DFT results

cubic K3Bi (Fm-3m, No. 225)
functional: HSE06+D3(BJ)
calculated energy band gap: 0.68 eV

VPtS4 (P2/m, No. 10), at 6 GPa
functional: TPSS
electronic DOS in a window of about ±0.2 eV centered on the Fermi energy: 0.428 states/eV per atom
spin polarisation in the vicinity of the Fermi level: 71.24 %
largest local magnetic moment (spin contribution): 1.178 μB